DFT results

Calculations on C2ScTa (space group No. 166) with r²SCAN yield a shear modulus μ of 189 GPa, a Young's modulus of 450 GPa, a Poisson's coefficient ν of 0.19, a mass per unit volume of 8.87 g/cc, a bulk modulus of 244 GPa and a universal elastic anisotropy index of 0.03.

Calculations on Sm4N2S3 (space group C2/m) with r²SCAN yield a shear modulus μ of 42.7 GPa, a Young's modulus of 109 GPa, a Poisson's coefficient ν of 0.27, a mass per unit volume of 5.87 g/cc, a bulk modulus of 76.9 GPa and a universal elastic anisotropy index of 0.63.

With r²SCAN, we obtain for Y2Pd4ZnSn3 (space group P-4m2) a shear modulus μ of 20.3 GPa, a Young's modulus of 57.3 GPa, a Poisson's coefficient ν of 0.41, a mass per unit volume of 8.23 g/cc, a bulk modulus of 106 GPa and a universal elastic anisotropy index of 0.56.

Calculations on LaSc3Au2 (space group Pmc21) with r²SCAN yield a shear modulus μ of 23.8 GPa, a Young's modulus of 64.3 GPa, a Poisson's coefficient ν of 0.35, a mass per unit volume of 7.83 g/cc, a bulk modulus of 70.0 GPa and a universal elastic anisotropy index of 0.76.

Calculations on LaYSb2 (space group R-3m) with r2SCAN+rVV10 yield a shear modulus μ of 36.3 GPa, a Young's modulus of 90.8 GPa, a Poisson's coefficient ν of 0.25, a mass per unit volume of 6.09 g/cc, a bulk modulus of 61.2 GPa and a universal elastic anisotropy index of 1.3.

Calculations on CsS2O4 (space group P21/c) with r²SCAN yield a shear modulus μ of 6.5 GPa, a Young's modulus of 16.8 GPa, a Poisson's coefficient ν of 0.29, a mass per unit volume of 3.03 g/cc, a bulk modulus of 13.2 GPa and a universal elastic anisotropy index of 0.89.

With r2SCAN+rVV10, we obtain for Ga2Nb3S6 (space group No. 155) a shear modulus μ of 28.7 GPa, a Young's modulus of 68.8 GPa, a Poisson's coefficient ν of 0.20, a mass per unit volume of 4.49 g/cc, a bulk modulus of 25.6 GPa and a universal elastic anisotropy index of 4.8.

With r²SCAN, we obtain for AlBO4Sr (space group No. 56) a shear modulus μ of 23.1 GPa, a Young's modulus of 62.5 GPa, a Poisson's coefficient ν of 0.36, a mass per unit volume of 3.42 g/cc, a bulk modulus of 70.7 GPa and a universal elastic anisotropy index of 1.3.

Calculations on BaGe2In2Sr (space group No. 164) with r²SCAN yield a shear modulus μ of 30.1 GPa, a Young's modulus of 72.5 GPa, a Poisson's coefficient ν of 0.21, a mass per unit volume of 5.50 g/cc, a bulk modulus of 39.8 GPa and a universal elastic anisotropy index of 0.57.

With r²SCAN, we obtain for CaInY (space group No. 156) a shear modulus μ of 30.6 GPa, a Young's modulus of 74.4 GPa, a Poisson's coefficient ν of 0.22, a mass per unit volume of 4.57 g/cc, a bulk modulus of 43.3 GPa and a universal elastic anisotropy index of 0.18.

Calculations on MnO6Sr2W (space group No. 12) with r2SCAN+U yield a shear modulus μ of 53.4 GPa, a Young's modulus of 142 GPa, a Poisson's coefficient ν of 0.33, a mass per unit volume of 6.53 g/cc, a bulk modulus of 139 GPa and a universal elastic anisotropy index of 0.60. Experiment gives MnO6Sr2W (cubic, (NH4)3FeF6 type, Fm-3m) a density of 6.59 g/cm³ (calculated from lattice constant).

With r²SCAN, we obtain for Ru3Ta (space group No. 221) a shear modulus μ of 137 GPa, a Young's modulus of 358 GPa, a Poisson's coefficient ν of 0.30, a mass per unit volume of 13.9 g/cc, a bulk modulus of 300 GPa and a universal elastic anisotropy index of 0.69.